Simulation summary

## Ca2PtNi3 (space group R-3m), Ti substituting for Ca, 1 in 8
r2SCAN+SOC results
DOS within ~0.4 eV of EF: 0.796 states/eV per atom

## hexagonal Ge2 Mo3 Si1 Ti3(10-10) slab (space group P-62m, No. 189), 18.1 Å thick film
r²SCAN results
specific surface energy: 2.17 J/m²

## N2 Sr1 Ti1, (100) surface slab, slab thickness of about 10 Å
HSE06 results
theoretical energy gap: 2.43 eV

## tetragonal Pt2 Si2 Zr1(1 0 0) slab (space group P4/nmm, No. 129), 7.8 Å thick film
HSE06 results
electron work function: 4.49 eV

## hexagonal Ag2 S6 Se1 V3(10-10) slab (space group P-62m, No. 189), 14.1 Å thick film
GGA-PBEsol results
DOS within ~0.2 eV of EF: 0.297 states/eV per atom

## rhombohedral Ga2 In1 Rh1 Sc4(11-20) slab (space group R-3m, No. 166), 4.7 Å thick film
r²SCAN results
electron work function: 3.44 eV

## monoclinic Cl1 Cs1 F2 (space group C2/m, No. 12), substitutional S on the Cl site (SCl), site fraction 1/8
HSE06 results
theoretical electronic gap between occupied and empty levels: 2.009 eV
total magnetic moment per cell: 1 μ_B
maximum local spin moment: 0.395 μ_B

## triclinic Ge6 S1 Te5 (space group P1, No. 1)
r²SCAN results
length of lattice vector a: 4.123 Å
b lattice parameter: 7.815 Å
cell parameter along the c axis: 10.86 Å